Calculated properties

Formula  Symmetry  System  Method  Remark  Result
disilicon dinitride oxide  Cmc2_1, #36  Co atom occupying a Si lattice site, charge -1, spin 2, about C1 symmetry, nucleus: O with 1 Si at 1.59 Å and 1 Co at 1.79 Å, 1.79 Å from the atom with the most spin  r2SCAN on HSE06 geometries  -  quadrupole coupling eQVzz/h of ¹⁷O -2.91 MHz; net spin on the atom (in its Voronoi cell) 0.208 electrons
m-hafnia  -  Li at an interstitial site adjacent to a Sr atom occupying a Hf lattice site, charge 0, spin 1/2, about C1 symmetry, nucleus: Hf with 7 O at 1.96 to 2.26 Å, 2.26 Å from the atom with the most spin  HSE06  this charge is never the stable one; the isotropic part lacks core polarization  principal ¹⁷⁷Hf hyperfine value (smallest in size) -18.5 MHz; principal ¹⁷⁷Hf hyperfine value (middle in size) -19.0 MHz; principal ¹⁷⁷Hf hyperfine value (largest in size) -21.4 MHz
4H-silicon carbide  -  O atom occupying a C lattice site adjacent to a N atom occupying a C lattice site, C h site and C k site, spin polarization 1 μB at q=0, 0 μB at q=-1, metastable atomic arrangement at q=0  DD-r2SCAN  one charge is never the lowest (negative U); it has rearranged away from the named sites; such values missed their lab check  vertical photoionization energy (electron release from charge -1) 1.30 eV; vertical emission energy if radiative (hole capture at charge -1) 2.20 eV
indium interstitial in amorphous WSi2  -  atom relaxed after insertion at the largest voids, unweighted mean over sites  r2SCAN  a learned potential made the glass  Bader charge of In (at the easiest hop's saddle) 0.38 e; Bader volume of In (at the easiest hop's saddle) 17.0 Å³; magnetic moment of In (at the easiest hop's saddle) 0 μB; distance from In to its nearest atom (at the easiest hop's saddle) 2.59 Å
C  Fd-3m  Co on C's site, charge -2, 3 unpaired electrons, no free-carrier scattering, 1e20 defects/cm³  PBEsol (partly with r2SCAN force constants) + T-matrix and Boltzmann transport  the same calculation in r2SCAN missed its lab check on dopants that give free carriers; leaves out scattering by the defect's spin or reorientation; from a small supercell, whose images affect the defect strongly  lattice thermal conductivity at 300 K (with only the defect's mass change) 665 W/(m K); lattice thermal conductivity at 300 K (with only the defect's force-constant change) 911 W/(m K)
regular Si-O bond near the interface of HfO2/nitrided SiO2 on Si(001)  -  1.4 Å into the amorphous SiO2 from interface 2, the first interface of SiO2 with HfO2, total charge 0, reaction: Si-O + H2O → Si-OH + H-O  r2SCAN+rVV10  one path at one site in one model; the reactants have a lower arrangement; not checked against measurements  energy of the initial state relative to the neutral site alone and H2O in the gas -0.46 eV
rs-AlN doped with 2.08 cation% Hf and 2.08 anion% C  -  fully relaxed, single Al47HfCN47 SQS  r2SCAN+rVV10  this method missed its lab check  energy relative to the wurtzite phase 303.6 meV per formula unit
α-cristobalite SiO2(101) with 4.9 single silanols per nm²  -  band of the bend of OH bonded to Si (mixed with the Si-O stretch of OH bonded to Si; motion of the slab's own bonds; the 3rd highest in wavenumber of 3 such; one mode per cell) at the reacting site before the step B-O-H* + HfCl4 → B-O-HfCl3* + HCl (earlier: BCl3 binds at O-H and loses Cl as HCl, then H2O replaces the grafted group's Cl with OH, releasing HCl (twice)), 1.6 nm² cell  r2SCAN+rVV10  not checked against measurements  infrared intensity (per cell, field normal to the surface) 25 km/mol
amorphous In-Zn oxide (In:Zn = 1:1)  -  O atom (neighbours In at 2.05 Å (which has 4 O), In at 2.06 Å (5 O), In at 2.15 Å (6 O); 3.3 Å from the defect) at an O vacancy (charge +2; the missing O was bonded to 4 In; nearest metals In at 2.3 Å, In at 2.5 Å, In at 2.7 Å, In at 2.8 Å and Zn at 3.1 Å)  r2SCAN with half a core hole  such values missed their lab check; a learned potential made the glass; includes a lasting rearrangement of the glass  shift of the onset of the O K-edge absorption (relative to the same atom without the defect) -0.31 eV; shift of the centroid of the O K-edge absorption (relative to the same atom without the defect) 0.22 eV
monoclinic zirconium dioxide  P2_1/c, #14  La atom occupying a Zr lattice site adjacent to a Cl atom occupying an O lattice site, charge -1, spin 1/2, on the O site with 3 Zr at a mean 2.09 Å, about C1 symmetry, nucleus: Cl with 2 Zr at 2.46 to 2.49 Å, 2 O at 2.60 to 2.67 Å and 1 La at 2.78 Å, part of the defect, 2.49 Å from the atom with the most spin  HSE06  -  net spin on the atom (in its Voronoi cell) 0.014 electrons; net p spin on the atom (in its PAW sphere) -0.003 electrons; net d spin on the atom (in its PAW sphere) 0.003 electrons
O vacancy with 2 N in place of 2 O beside it near the interface of Al2O3 on Al0.25Ga0.75N(0001)  -  Al0.25Ga0.75N(0001)/a-Al2O3, Ga face, interface 1, distance 0.8 Å into a-Al2O3  HSE06  one site in one model; the glass itself may hold the carrier; this method missed its lab check  transition level above valence band of Al0.25Ga0.75N (+4/+3) 0.01 eV; transition level above valence band of Al0.25Ga0.75N (+3/+1) 0.53 eV
heterostructure of SiO2 on 4H-SiC with (1-100) substrate orientation  -  Si atom (bonded to 4 O at 1.58 to 1.81 Å; 3.9 Å from the defect's centre; 3.0 Å into the amorphous SiO2 from the interface) at an O vacancy (charge +1; spin moment 1 μB; 4.6 Å into the amorphous SiO2 from the interface) in a stack  HSE06 ΔSCF  atoms' shifts narrowly missed their lab check; one small model of the interface; the mean of any spin-split line; atoms move off their sites; the frozen core made Si's shifts 12% too large in test molecules; not converged with the cell's size  core-level Si 2p binding-energy shift (relative to the same atom without the defect) 0.84 eV